Calculated properties

[r²SCAN] Ga1 N1, boron-beryllium pair (B_Ga–Be_i), charge +2, Cs symmetry, local vibrational mode: the 5th highest of 13 (remark: may lie within the host's longitudinal optical band): mode kinetic energy fraction on N at 1.55 Å from the defect's B = 0.29, mode kinetic energy fraction on N at 1.56 Å from the defect's B = 0.29, fractional contribution of the defect's beryllium atom to the kinetic energy of the mode = 0.13, fractional contribution of the defect's boron atom to the kinetic energy of the mode = 0.06, mode kinetic energy fraction on N at 1.46 Å from the defect's B = 0.05, mode kinetic energy fraction on N at 1.64 Å from the defect's Be = 0.03